crystal	symmetry	method	remark	alloy formation enthalpy from the P-3m1 parent compounds K$_{3}$YNb$_{2}$O$_{8}$ and Cs$_{3}$YNb$_{2}$O$_{8}$ [meV/atom]
trigonal Nb$_{2}$YKCs$_{2}$O$_{8}$	P3m1	DFT (LDA)	doubtful: it includes the strain energy of another functional's geometry	-0.265